Calculated properties

Bi3In2Se7I in Pnma
functional: HSE
calculated direct band gap: 1.84 eV

Sr-åkermanite (strontium magnesium disilicate)
functional: HSE
calculated direct band gap: 6.62 eV